Computed values

Task: estimate the the Boltzmann equation for a metal (on r2SCAN's electron-phonon coupling, with PBEsol's spin-orbit correction) result for WAl (space group P4/nmm).
Answer: mean free path of electrons at 300 K in r2SCAN, with any correction for spin-orbit coupling 8.4 nm, phonon-limited resistivity at 300 K in r2SCAN, with any correction for spin-orbit coupling 18.15 μΩ cm, resistivity at 300 K of a square wire 8 nm wide in r2SCAN, with any correction for spin-orbit coupling 30.3 μΩ cm, Drude lifetime of the electrons at 300 K in r2SCAN, with any correction for spin-orbit coupling 14.0 fs, ratio of the highest to the lowest resistivity by direction in r2SCAN, with any correction for spin-orbit coupling 2.83 and phonon-limited resistivity at 300 K along the best direction in r2SCAN, with any correction for spin-orbit coupling 14.24 μΩ cm

Q: What does phonons alone in r2SCAN, at 300 K give for La3Ni4Ge4 (space group Immm)?
A: The mean free path of electrons at 300 K in r2SCAN, with any correction for spin-orbit coupling is 2.6 nm and the phonon-limited resistivity at 300 K in r2SCAN, with any correction for spin-orbit coupling is 78.48 μΩ cm.

Q: What does the Boltzmann equation for a metal (on r2SCAN's electron-phonon coupling, with PBEsol's spin-orbit correction) give for tetragonal Ge3 Pt7 Sr2 Zr1 (space group I-4m2, no. 119)?
A: The mean free path of electrons at 300 K in r2SCAN, with any correction for spin-orbit coupling is 6.1 nm, the phonon-limited resistivity at 300 K is 55.53 μΩ cm, the resistivity at 300 K of a square wire 8 nm wide in r2SCAN, with any correction for spin-orbit coupling is 55.1 μΩ cm, the Drude lifetime of the electrons at 300 K in r2SCAN, with any correction for spin-orbit coupling is 11.7 fs, the ratio of the highest to the lowest resistivity by direction in r2SCAN, with any correction for spin-orbit coupling is 5.33 and the phonon-limited resistivity at 300 K along the best direction in r2SCAN, with any correction for spin-orbit coupling is 40.49 μΩ cm.

Task: estimate the the Boltzmann equation for a metal (on r2SCAN's electron-phonon coupling, with PBEsol's spin-orbit correction) result for fluorite-type PtGa2 (space group Fm-3m, no. 225).
Answer: mean free path of electrons at 300 K in r2SCAN, with any correction for spin-orbit coupling 7.5 nm, phonon-limited resistivity at 300 K in r2SCAN, with any correction for spin-orbit coupling 11.89 μΩ cm, resistivity at 300 K of a square wire 8 nm wide in r2SCAN, with any correction for spin-orbit coupling 22.0 μΩ cm, Drude lifetime of the electrons at 300 K 6.34 fs, ratio of the highest to the lowest resistivity by direction in r2SCAN, with any correction for spin-orbit coupling 1.00 and phonon-limited resistivity at 300 K along the best direction in r2SCAN, with any correction for spin-orbit coupling 11.89 μΩ cm

Task: estimate the the Boltzmann equation for a metal (on r2SCAN's electron-phonon coupling, with PBEsol's spin-orbit correction) result for orthorhombic B1 Ta1 (space group Cmcm, no. 63).
Answer: mean free path of electrons at 300 K in r2SCAN, with any correction for spin-orbit coupling 16.5 nm, phonon-limited resistivity at 300 K in r2SCAN, with any correction for spin-orbit coupling 11.14 μΩ cm, resistivity at 300 K of a square wire 8 nm wide in r2SCAN, with any correction for spin-orbit coupling 26.0 μΩ cm, Drude lifetime of the electrons at 300 K in r2SCAN, with any correction for spin-orbit coupling 21.0 fs, ratio of the highest to the lowest resistivity by direction in r2SCAN, with any correction for spin-orbit coupling 1.48 and phonon-limited resistivity at 300 K along the best direction in r2SCAN, with any correction for spin-orbit coupling 9.93 μΩ cm

Q: What does phonons alone in r2SCAN, at 300 K give for monoclinic Ga1 Ge2 La2 (space group C2/m, no. 12)?
A: The mean free path of electrons at 300 K in r2SCAN, with any correction for spin-orbit coupling is 7.2 nm and the phonon-limited resistivity at 300 K is 87.31 μΩ cm.

Q: What does the Boltzmann equation for a metal (on r2SCAN's electron-phonon coupling, with PBEsol's spin-orbit correction) give for tetragonal Hf1 Re5 Ta4 (space group P4/mmm, no. 123)?
A: The mean free path of electrons at 300 K in r2SCAN, with any correction for spin-orbit coupling is 11.7 nm, the phonon-limited resistivity at 300 K is 15.54 μΩ cm, the resistivity at 300 K of a square wire 8 nm wide in r2SCAN, with any correction for spin-orbit coupling is 31.0 μΩ cm, the Drude lifetime of the electrons at 300 K in r2SCAN, with any correction for spin-orbit coupling is 16.4 fs, the ratio of the highest to the lowest resistivity by direction in r2SCAN, with any correction for spin-orbit coupling is 1.41 and the phonon-limited resistivity at 300 K along the best direction in r2SCAN, with any correction for spin-orbit coupling is 14.05 μΩ cm.

Task: estimate the phonons alone in r2SCAN, at 300 K result for Nb4SiC2 (space group Cmcm).
Answer: mean free path of electrons at 300 K in r2SCAN, with any correction for spin-orbit coupling 4.6 nm and phonon-limited resistivity at 300 K in r2SCAN, with any correction for spin-orbit coupling 49.95 μΩ cm